{"compound": "L21 MnCo₂Sn", "system": "[110] axis strained uniaxially by +3%", "method": "r2SCAN+rVV10", "D(E) averaged from about 0.2 eV below to about 0.2 eV above EF [states/eV per atom]": 0.448, "Fermi velocity averaged over the Fermi surface [10⁵ m/s]": 4.732, "spin polarization near the Fermi level [%]": 15.28, "largest local magnetic moment (spin contribution) [μB]": 3.464, "strain energy per atom [meV per atom]": 8.774, "σ (uniaxial, tension positive) [GPa]": 7.215, "measured": "unstrained MnCo2Sn (L2_1, Fm-3m): ordered moment = 4 μB (for Mn)"}
{"compound": "ZrAuGe₂", "space_group": "P4/nmm", "method": "OFR2", "D(E) averaged from about 0.2 eV below to about 0.2 eV above EF [states/eV per atom]": 0.429}
{"compound": "HfZr3CN2", "space_group": "Imm2", "system": "on the lattice of HfNb3CN2", "method": "mTASK", "D(E) averaged from about 0.2 eV below to about 0.2 eV above EF [states/eV per atom]": 0.545}
{"compound": "platinum", "space_group": "R3̄m", "method": "r²SCAN", "D(E) averaged from about 0.2 eV below to about 0.2 eV above EF [states/eV per atom]": 1.712, "Fermi velocity averaged over the Fermi surface [10⁵ m/s]": 3.749, "direction-averaged Drude plasma frequency [eV]": 7.610, "in-plane Drude plasma frequency [eV]": 8.136, "Drude plasma energy ħω_p along the c axis [eV]": 6.431, "orientationally averaged ρλ figure of merit [10⁻¹⁶ Ω m²]": 4.439, "measured": "Pt (Fm-3m): plasma energy = 5.1 eV, plasma energy = 6.6 eV (300 K, infrared Drude fit); Pt (fcc, Fm-3m): plasma energy = 5.15 eV (optical)"}